Simulation summary

r2SCAN meta-GGA predicts that monoclinic NaAu3Sn2 (C2/c, monoclinic) has a density of 8.78 g/cm³, a cohesive energy of 3.11 eV/atom and a states at Fermi level of 0.22 per eV per atom.

r2SCAN meta-GGA gives cubic KYSe2 (Fd-3m, cubic) a density of 4.14 g/cm³, an energy above competing phases of 32 meV/atom and a cohesive energy of 4.53 eV/atom.

DFT (PBE) predicts that tetragonal LaIr2GaSn (P4/nmm, tetragonal) has a density of 11.40 g/cm³, an energy above competing phases of 18 meV/atom, a cohesive energy of 5.59 eV/atom and a states at Fermi level of 0.53 per eV per atom.

r²SCAN+rVV10 predicts that gamma-uranyl hydroxide has a density of 5.75 g/cm³, an energy above competing phases of 13 meV/atom and a cohesive energy of 5.46 eV/atom. Measurements on UO2(OH)2 (β, Pbca) find a density of 5.67 g/cm³.

r²SCAN+U gives monoclinic MnHAsO4 (P2_1/m, monoclinic) a density of 5.01 g/cm³ and an energy above competing phases of 117 meV/atom.

DFT (PBE) predicts that orthorhombic LaPd2Zn (Cmcm, orthorhombic) has a density of 8.67 g/cm³, an energy above competing phases of 42 meV/atom, a cohesive energy of 3.91 eV/atom and a states at Fermi level of 0.43 per eV per atom.

r²SCAN+rVV10 gives tetragonal BeSO4·4H2O (I-4c2, tetragonal) a density of 1.76 g/cm³ and a cohesive energy of 4.10 eV/atom. In experiments on it, the density is 1.713 g/cm³ (tetragonal).

r2SCAN meta-GGA predicts that hexagonal cesium pentafluoroaluminate (P-6m2, hexagonal) has a density of 3.85 g/cm³, an energy above competing phases of 57 meV/atom and a cohesive energy of 4.62 eV/atom.

r2SCAN meta-GGA gives Sr2BiAlO6 (R-3) a density of 6.72 g/cm³, an energy above competing phases of 22 meV/atom and a cohesive energy of 5.13 eV/atom.

r2SCAN meta-GGA gives orthorhombic Fe2NiBe4Si2 (Fddd, orthorhombic) a density of 5.20 g/cm³, an energy above competing phases of 32 meV/atom and a cohesive energy of 4.55 eV/atom.

r2SCAN meta-GGA gives rhombohedral NaCu3Te2 (R-3m, rhombohedral) a density of 6.29 g/cm³, an energy above competing phases of 55 meV/atom and a cohesive energy of 3.17 eV/atom.

r²SCAN+rVV10 predicts that 9R-barium manganite (R-3m, rhombohedral) has a density of 6.28 g/cm³ and a cohesive energy of 5.55 eV/atom. In the lab, BaMnO3 (β, hexagonal, P63/mmc) shows a density of 6.07 g/cm³ (pycnometry).

r²SCAN+U gives monoclinic bismuth nickelate (Pm, monoclinic) a density of 9.02 g/cm³ and an energy above competing phases of 33 meV/atom.

r2SCAN meta-GGA gives xifengite (Fe5Si3) a density of 6.61 g/cm³, a cohesive energy of 4.91 eV/atom and a states at Fermi level of 0.56 per eV per atom. Experiment gives it a density of 6.46 g/cm³ (Mn5Si3 type).

r²SCAN+rVV10 gives Cu3SeS5 (P21/c) a density of 4.82 g/cm³, an energy above competing phases of 14 meV/atom, a cohesive energy of 3.58 eV/atom and a states at Fermi level of 0.50 per eV per atom.

r²SCAN+rVV10 gives orthorhombic Cs2SnO2S (Cmcm, orthorhombic) a density of 5.11 g/cm³, an energy above competing phases of -42 meV/atom and a cohesive energy of 3.99 eV/atom.

r2SCAN meta-GGA gives rhombohedral Mn2FeSbO6 (R3, rhombohedral) a density of 5.68 g/cm³, an energy above competing phases of 26 meV/atom and a cohesive energy of 4.86 eV/atom. Measurements on Mn2FeSbO6 (ilmenite type, R-3) find a density of 5.63 g/cm³.

DFT (PBE) predicts that fluorite-type lead dioxide has a density of 10.05 g/cm³, an energy above competing phases of 110 meV/atom, a cohesive energy of 3.75 eV/atom and a states at Fermi level of 0.20 per eV per atom. Experimentally, PbO2 (P42/mnm) has a density of 9.38 g/cm³ (given as specific gravity) and a cohesive energy of 3.34 eV per atom (heats of formation).

DFT (PBE) gives trigonal Li2EuAu2 (P-3m1, trigonal) a density of 7.86 g/cm³, an energy above competing phases of 124 meV/atom, a cohesive energy of 2.74 eV/atom and a states at Fermi level of 0.59 per eV per atom.

r2SCAN meta-GGA predicts that tetragonal lithium orthoniobate (I-42m, tetragonal) (no spin) has a density of 3.26 g/cm³ and a cohesive energy of 5.40 eV/atom.

DFT (PBE) gives cubic rhenium monosilicide (Pm-3m, cubic) a density of 13.34 g/cm³, a cohesive energy of 6.35 eV/atom and a states at Fermi level of 0.59 per eV per atom. Measurements on ReSi (FeSi type (B20), P213) find a density of 13.1 g/cm³ (X-ray).

r²SCAN+U predicts that monoclinic K2CoAlO4 (C2, monoclinic) has a density of 3.23 g/cm³ and an energy above competing phases of 24 meV/atom.

r2SCAN meta-GGA gives hexagonal NaGaGeAs2 (P6_3mc, hexagonal) a density of 4.53 g/cm³ and a cohesive energy of 3.11 eV/atom.

DFT (PBE) gives rhombohedral Sc2SnS (R-3m, rhombohedral) a density of 4.78 g/cm³, an energy above competing phases of 28 meV/atom, a cohesive energy of 4.86 eV/atom and a states at Fermi level of 0.65 per eV per atom.